Simulation summary

According to DFT (PBEsol), the (1 1 0) surface plane of Sc$_{4}$FeAl$_{3}$ [P4/mmm, No. 123] (11.3-Å-thick slab) has a mean distance to the nearest neighbour of 2.786 Å, a distance between the film's outermost nuclei of 9.281 Å and a shortest distance between two atoms of 2.501 Å.
According to DFT (PBEsol), a (010)-oriented slab of BaSr$_{2}$Ga$_{2}$Si$_{2}$ (thickness: approx. 12 Å, indexing: ordered cell, substitution: La for outermost Ba) has a mean distance to the nearest neighbour of 2.810 Å, a height between the outermost atoms of 9.823 Å and a distance from a replaced site to the nearest atom of the rest of the film of 3.118 Å.
According to DFT (PBEsol), the (11-20) surface of CrWCN [P3m1] (5.6 Å film) has a mean distance to the nearest neighbour of 1.963 Å, a distance between the film's outermost nuclei of 4.060 Å and a shortest distance between two atoms of 1.889 Å.
According to DFT (r2SCAN), the (10$\bar{1}$0) surface plane of LaRu$_{2}$NiGa$_{4}$ [R$\bar{3}$m, No. 166] (6.0-Å-thick slab) has a mean distance to the nearest neighbour of 2.502 Å, a distance between the film's outermost nuclei of 5.019 Å and a shortest distance between two atoms of 2.361 Å.
According to DFT (r2SCAN), the (11$\bar{2}$0) surface plane of ScZrN$_{2}$ [R$\bar{3}$m, No. 166] (4.8-Å-thick slab) has a mean distance to the nearest neighbour of 2.196 Å, a distance between the film's outermost nuclei of 3.031 Å and a shortest distance between two atoms of 2.179 Å.
At the DFT (r2SCAN) level, the (11$\bar{2}$0) surface plane of Ag$_{3}$Al$_{4}$ [R$\bar{3}$m, No. 166] (7.4-Å-thick slab) shows a mean distance to the nearest neighbour of 2.668 Å, a distance between the film's outermost nuclei of 5.878 Å and a shortest distance between two atoms of 2.641 Å.
At the DFT (PBEsol) level, the (100) surface of KGdTe4 [P4/nbm] (10.1 Å film) shows a mean distance to the nearest neighbour of 2.983 Å, a distance between the film's outermost nuclei of 8.759 Å and a shortest distance between two atoms of 2.799 Å.
According to DFT (r2SCAN), the (0 0 1) surface plane of VNiGe [Pnma, No. 62] (10.5-Å-thick slab) has a mean distance to the nearest neighbour of 2.382 Å, a distance between the film's outermost nuclei of 9.517 Å and a shortest distance between two atoms of 2.287 Å.
At the DFT (r2SCAN) level, the (100) surface of Pd3AuIn [Cmcm] (6.9 Å film) shows a mean distance to the nearest neighbour of 2.744 Å, a distance between the film's outermost nuclei of 4.698 Å and a shortest distance between two atoms of 2.687 Å.
According to DFT (PBEsol), a (001)-oriented slab of Ta$_{4}$Mo (roughly 8 Å in thickness, a {100} face of the cubic parent, outermost tantalum substituted with vanadium) has a mean distance to the nearest neighbour of 2.657 Å, a height between the outermost atoms of 5.771 Å and a distance from a replaced site to the nearest atom of the rest of the film of 2.625 Å.
According to DFT (r2SCAN), the (1 0 1) surface plane of Sc$_{2}$Cu$_{2}$Sn [P4/mbm, No. 127] (7.8-Å-thick slab) has a mean distance to the nearest neighbour of 2.561 Å, a distance between the film's outermost nuclei of 6.955 Å and a shortest distance between two atoms of 2.397 Å.
According to DFT (PBEsol), a (110)-oriented slab of Y$_{3}$ZnGa$_{2}$ (approximately 10 Å thick, with Al on the outermost Ga sites) has a mean distance to the nearest neighbour of 3.000 Å, a height between the outermost atoms of 7.727 Å and a distance from a replaced site to the nearest atom of the rest of the film of 3.039 Å.